DFT results

compound  symmetry  theory  remark  result
Cs2NaLuI6  Fm-3m  r²SCAN  doubtful  hole conductivity effective mass (directional harmonic mean) 1.021 mₑ
LiCu2SbS4  I-4  HSE  -  theoretical minimum direct energy gap 1.499 eV; hole conductivity effective mass (directional harmonic mean) 0.591 mₑ